Computed values

Crystal; Space group; Theory; Y-site bond length averaged over the 5 nearest neighbours [Å]
beta-YDS; C2/m, No. 12; PBEsol; 2.250
monoclinic Y3GaAlN5; Cm, No. 8; PBEsol; 2.348